Simulation summary

Q: What does HSE06 hybrid DFT give for a neutral N interstitial in Sr2MgZn4Si3 [P-4m2] (30-atom cell, from the pure elements) (remark: doubtful: it includes the strain energy of another functional's geometry)?
A: The E_form is 0.3 eV.

Q: What does HSE06 hybrid DFT give for a (100) surface slab of Fe3Pt (~7 Å thick)?
A: The net spin moment is 2.4 μB per atom.